Computed values

| Formula | Case | Functional | Remark | Fermi contact term for ⁶⁹Ga [MHz] | b(⁶⁹Ga) (axial hf term, A∥ = a + 2b) [MHz] |
|---|---|---|---|---|---|
| GaN (gallium nitride) | Feᵢ, charge +3, spin 5/2, about C3v symmetry, nucleus: Ga with 4 N at 1.88 to 2.06 Å and 1 Fe at 2.54 Å, 2.54 Å from the atom with the most spin, mean of 3 alike | DD-PBE0 on HSE06 geometries | the isotropic part lacks core polarization | -6.69 | -0.58 |